Calculated properties

We ran PBEsol on HSE06 bands on p-type transport in zircon ScVO$_{4}$ and found that its carrier drift mobility in the a direction at room temperature is 5.3 cm2/V·s and its carrier drift mobility in the c direction at room temperature is 2.3 cm2/V·s.

When p-type transport in antimonselite (Sb$_{2}$Se$_{3}$) is calculated with PBEsol on HSE06 bands + SOC, the carrier drift mobility (300 K) is 15 cm2/V·s, the 300 K thermoelectric weighted mobility (μ$_{W}$) is 62 cm2/V·s, the diffusion constant at room temperature is 0.39 cm²/s, the τ$_{m}$(300 K) is 7.9 fs, the acoustic-mode share of the electrical resistance to the nearest 5 per cent is 5 and the conductivity mass (300 K) is 0.93 m0.

We ran PBEsol on HSE06 bands on electrons in BeO (space group P42/mnm) and found that its carrier drift mobility in the a direction at room temperature is 410 cm2/V·s and its carrier drift mobility in the c direction at room temperature is 510 cm2/V·s.

When p-type transport in 1T-PtS$_{2}$ is calculated with PBEsol on HSE06 bands + SOC (remark: Along at least one direction, the mobility isn't converged), the carrier drift mobility in the a direction at room temperature is 44 cm2/V·s and the carrier drift mobility in the c direction at room temperature is 31 cm2/V·s.

When electron carriers in zircon-type ZrSiO$_{4}$ is calculated with PBEsol on HSE06 bands, the carrier drift mobility in the a direction at room temperature is 6.8 cm2/V·s and the carrier drift mobility in the c direction at room temperature is 1.8 cm2/V·s.

We ran PBEsol on HSE06 bands + SOC on p-type transport in HgO (space group P3$_{2}$21) and found that its carrier drift mobility in the a direction at room temperature is 6.5 cm2/V·s and its carrier drift mobility in the c direction at room temperature is 9.0 cm2/V·s.

We ran PBEsol on HSE06 bands + SOC on electron carriers in hexagonal MoTe$_{2}$ and found that its carrier drift mobility (300 K) is 140 cm2/V·s, its 300 K thermoelectric weighted mobility (μ$_{W}$) is 340 cm2/V·s, its diffusion constant at room temperature is 3.6 cm²/s, its τ$_{m}$(300 K) is 43 fs, its acoustic-mode share of the electrical resistance to the nearest 5 per cent is 25 and its conductivity mass (300 K) is 0.53 m0.

We ran PBEsol on HSE06 bands + SOC on p-type transport in wurtzite CdSe (space group P6$_{3}$mc) and found that its carrier drift mobility (300 K) is 48 cm2/V·s, its 300 K thermoelectric weighted mobility (μ$_{W}$) is 44 cm2/V·s, its diffusion constant at room temperature is 1.2 cm²/s, its τ$_{m}$(300 K) is 26 fs, its acoustic-mode share of the electrical resistance to the nearest 5 per cent is 5 and its conductivity mass (300 K) is 0.94 m0.